hybrid DFT (HSE06) predicts that Cr incorporated on the Zr sublattice in monoclinic ZrO2 in P21/c, no. 14 (charge -1, spin 3/2, about C1 symmetry, nucleus: Zr with 7 O at 2.05 to 2.27 Å, 3.12 Å from the atom with the most spin) (remark: not checked against measurements) has a C_Q(⁹¹Zr) of -23.3 MHz and an asymmetry parameter of the electric-field-gradient (EFG) tensor of 0.23.

hybrid DFT (HSE06) gives Rh incorporated on the Hf sublattice in ZrHfO4 in Pc, no. 7 (polar orthorhombic phase, Hf and Zr in alternate (001) planes, charge 0, spin 1/2, about C1 symmetry, nucleus: Zr with 7 O at 2.06 to 2.29 Å, 3.62 Å from the atom with the most spin) (remark: not checked against measurements) a C_Q(⁹¹Zr) of 16.3 MHz and an asymmetry parameter of the electric-field-gradient (EFG) tensor of 0.76.

DD-PBE0 on HSE06 geometries predicts that interstitial F adjacent to Zr incorporated on the Si sublattice in α-quartz SiO2 in P3221, no. 154 (charge 0, spin 1/2, about C1 symmetry, nucleus: Zr with 4 O at 1.91 to 2.16 Å and 1 F at 2.07 Å, part of the defect, 2.16 Å from the atom with the most spin) (remark: the sign means little, as η is near 1) has a C_Q(⁹¹Zr) of -31.1 MHz.

PBEsol on HSE06 geometries predicts that Zr incorporated on the Y sublattice adjacent to Zr incorporated on the Y sublattice in cubic Y2O3 (charge -1, spin 1/2, on the Y site with 6 O at a mean 2.28 Å and the Y site with 6 O at a mean 2.28 Å, about C1 symmetry, nucleus: Zr with 6 O at 2.16 to 2.26 Å, part of the defect and with the most spin) (remark: not checked against measurements) has a C_Q(⁹¹Zr) of -33.3 MHz.

PBEsol on HSE06 geometries gives the O vacancy adjacent to F incorporated on the O sublattice in zircon (ZrSiO4) (charge 0, spin 1/2, about Cs symmetry, nucleus: Zr with 6 O at 2.11 to 2.27 Å and 1 F at 2.28 Å, 3.07 Å from the atom with the most spin) (remark: not checked against measurements; this charge is never the stable one) a C_Q(⁹¹Zr) of -31.3 MHz.